DFT results

| Crystal | Symmetry | Case | Theory | Remark | Result |
|---|---|---|---|---|---|
| In2GaN3 | P3m1 | cadmium substituting for indium (site 4 of 4), 1-in-12 replacement | DFT-PBEsol | - | lattice constant a 3.410 angstrom; cell parameter along the c axis 16.84 angstrom; average of the 4 shortest interatomic distances from the doping site 2.191 angstrom; per-atom volume change ΔV/V0 0.131 % |
| CdMnSeTe | Cm | chlorine substituting for selenium, 1-in-8 replacement | DFT-PBEsol | - | lattice constant a 7.409 angstrom; cell length b 4.358 angstrom; cell parameter along the c axis 7.531 angstrom; average of the 4 shortest interatomic distances from the doping site 2.746 angstrom; per-atom volume change ΔV/V0 0.409 % |
| Nb2TiMoN4 | P-3m1 | manganese substituting for titanium, 1-in-4 replacement | DFT-PBE | doubtful | lattice constant a 2.900 angstrom; cell parameter along the c axis 11.32 angstrom; average of the 6 shortest interatomic distances from the doping site 2.115 angstrom; per-atom volume change ΔV/V0 -1.240 % |
| Al7As4Sb3 | R3m | silicon substituting for aluminum (site 6 of 7), 1-in-21 replacement | DFT-PBEsol | - | lattice constant a 4.173 angstrom; cell parameter along the c axis 71.09 angstrom; average of the 4 shortest interatomic distances from the doping site 2.462 angstrom; per-atom volume change ΔV/V0 -0.217 % |
| Al2PAs | R3m | - | DFT-PBE | - | lattice constant a 3.972 angstrom; cell parameter along the c axis 38.93 angstrom; density 2.995 g cm⁻³; nearest-neighbor distance averaged over all atoms 2.414 angstrom; shortest nearest-neighbor distance 2.385 angstrom |
| Ru3IrNi2Al6 | P4mm | - | DFT-PBEsol | - | lattice constant a 4.154 angstrom; cell parameter along the c axis 8.899 angstrom |
| Hf3Zr2Sn | Pmm2 | lead substituting for tin, doped with 12.5% lead | DFT-PBEsol | - | lattice constant a 3.185 angstrom; cell length b 15.18 angstrom; cell parameter along the c axis 5.393 angstrom; average of the 12 shortest interatomic distances from the doping site 3.152 angstrom; per-atom volume change ΔV/V0 0.278 % |
| GaAlSb2 | Pmc21 | Si substituting for Al, 1 in 8 | DFT-PBEsol | - | lattice constant a 4.334 angstrom; cell length b 7.539 angstrom; cell parameter along the c axis 7.090 angstrom; average of the 4 shortest interatomic distances from the doping site 2.615 angstrom; per-atom volume change ΔV/V0 0.173 % |
| B2Si13Sn15 | Cm | pair in the close arrangement | DFT (r2SCAN) | - | lattice constant a 7.263 angstrom; cell length b 12.58 angstrom; cell parameter along the c axis 17.12 angstrom; shortest B–B distance 3.967 angstrom |
| GeSi5N8 | R-3m | Sb substituting for Ge, 1 in 4 | DFT-PBE | - | lattice constant a 5.589 angstrom; cell parameter along the c axis 13.80 angstrom; average of the 6 shortest interatomic distances from the doping site 2.063 angstrom; per-atom volume change ΔV/V0 1.856 % |
| BiSbSeTe2 | P2/m | - | r2SCAN+D3(BJ) | - | lattice constant a 7.368 angstrom; cell length b 4.244 angstrom; cell parameter along the c axis 10.57 angstrom; density 6.864 g cm⁻³; nearest-neighbor distance averaged over all atoms 2.999 angstrom; β (conventional cell) 103.3 deg |
| YSe | I4/mmm | (001) biaxial strain, ε∥ = -2.4% | DFT-PBEsol | - | lattice constant a 3.928 angstrom; cell parameter along the c axis 5.719 angstrom |